Ca at the Al position in AlN (aluminum nitride) (charge 0, spin 1/2, about Cs symmetry, nucleus: N with 3 Al at 1.90 to 1.94 Å and 1 Ca at 2.22 Å, with the most spin) was studied in HSE06, where its isotropic ¹⁴N hyperfine coupling a equals 23.3 MHz, its axial ¹⁴N hyperfine coupling b (A∥ = a + 2b) equals 35.6 MHz, its quadrupole coupling eQVzz/h of ¹⁴N equals 5.08 MHz, its field-gradient asymmetry η equals 0.02, its net spin on the atom (in its Voronoi cell) equals 0.750 electrons and its net s spin on the atom (in its PAW sphere) equals 0.018 electrons.